Formula & Symmetry & Case & Theory & Result & experimental value \\
\hline
In6P2As3Sb & P3m1 & +2% biaxial strain in the (0001) plane & rev-vdW-DF2 & density of states within about 0.4 eV of the Fermi level 0.477 states/eV per atom & - \\
monoclinic C$_{5}$Nb$_{6}$ & - & -2.4% biaxial strain in the (001) plane & AM05 & density of states within about 0.4 eV of the Fermi level 0.327 states/eV per atom & - \\
CoNiRu$_{2}$Si$_{8}$ & P2/m, No. 10 & - & LDA & density of states within about 0.4 eV of the Fermi level 0.371 states/eV per atom & - \\
Th$_{3}$Tl$_{5}$ & Cmcm, No. 63 & -0.5% biaxial strain in the (001) plane & PBEsol & density of states within about 0.4 eV of the Fermi level 0.615 states/eV per atom; energy relative to the unstrained cell 0.641 meV/atom; mean in-plane stress, positive in tension -0.710 GPa & - \\
FeI$_{2}$ (ferrous iodide) & P-3m1, No. 164 & +2% uniaxial strain along [11-20], other dimensions held & LDA & density of states within about 0.4 eV of the Fermi level 1.301 states/eV per atom; largest spin moment on one atom 3.252 μB & unstrained FeI2 (CdI2 type, P-3m1): ordered moment = 3.7 μB (for Fe) \\
CoSiV & Pnma, No. 62 & +1% biaxial strain in the (001) plane & PBE & density of states within about 0.4 eV of the Fermi level 0.803 states/eV per atom; energy relative to the unstrained cell 2.630 meV/atom; mean in-plane stress, positive in tension 3.537 GPa & - \\
W2Ru2GeSi7 & Pm & - & r2SCAN & density of states within about 0.4 eV of the Fermi level 0.209 states/eV per atom & - \\
AlInSb$_{2}$ & P3m1, No. 156 & - & PBE & density of states within about 0.4 eV of the Fermi level 0.402 states/eV per atom & - \\